At the DFT-PBEsol level, Hf2ZrSi3N8 in P1 (+2% biaxial strain in the (010) plane) shows a cell parameter a of 5.837 Å, a lattice parameter b of 5.689 Å, a c lattice constant of 5.866 Å, a ρ of 6.467 g/cm3, a mean nearest-neighbour (NN) spacing of 1.808 Å and a shortest bond length from Zr to its first coordination sphere of 1.968 Å. According to DFT-PBEsol, B1 lanthanum phosphide (+2.4% biaxial strain in the (001) plane, other dimensions held) has a lowest ω_opt(Γ) (< 0 if imaginary) of 132.6 1/cm. According to revPBE, Cd2SeSO6 in Pm (remark: doubtful: it includes the strain energy of another functional's geometry) has an E_form of -0.84 eV/atom. At the r²SCAN+rVV10 level, nickel(II) selenide (NiSe) in P4/nmm (on the lattice of CuSe) shows a mean nearest-neighbour (NN) spacing of 2.327 Å and an average distance from the Ni site to its 8 nearest neighbors of 2.487 Å. At the DFT-PBE level, SnGeSiO6 in P2 shows a CBM effective mass of 0.49 m₀. At the SevenNet-0 (machine-learned potential) level, Sr2Ca2Sb2O in Imm2 shows an E_form of -1.60 eV/atom. At the DFT-PBEsol level, an ultrathin sheet of WSSe (+2% biaxial strain in its plane) (remark: doubtful) shows an electron affinity χ of 3.58 eV. According to DFT-PBEsol, BaSr2Sn3O9 in P4/mmm (-0.8% biaxial strain in the (001) plane) has a CBM effective mass of 0.19 m₀. At the MACE-MPA-0 (machine-learned potential) level, MoRu in P4/mmm shows an E_form of 0.06 eV/atom. At the DFT-PBE level, Sc2InN3 in I4/mmm (-1.5% uniaxial strain along [001]) shows a lowest ω_opt(Γ) (< 0 if imaginary) of 129.9 1/cm. According to PBEsol+U, TiSiO4 in Fmmm has a calculated bandgap of 3.63 eV. At the PET-OMat-S (machine-learned potential) level, Ta2NbMoP4 in Pm (remark: without LO-TO splitting) shows a maximum zone-center phonon frequency (no LO-TO splitting) of 394 1/cm. According to Tersoff (force field), GeSi7 in Pm (+1.5% shear strain between [010] and [100]) (remark: without LO-TO splitting) has a maximum zone-center phonon frequency (no LO-TO splitting) of 531 1/cm. According to SevenNet-l3i5 (machine-learned potential), KCuAs in P6_3/mmc has a c44 of 11.03 GPa. At the LDA+SOC level, selenium (Se) in P3_121 (remark: doubtful: the gap is so narrow that the bands may be crossed or inverted) shows a calculated minimum direct band gap of 0.135 eV. In the lab, Se (β, P21/c) shows a band gap of 1.74 eV. According to DFT-PBEsol, Ge5SiN8 in R-3m (+3% biaxial strain in the (0001) plane, other dimensions held) has a mean nearest-neighbour (NN) spacing of 1.945 Å, a shortest bond length from Ge to its first coordination sphere of 1.883 Å and a largest Ge–ligand distance in the first coordination shell of 2.021 Å.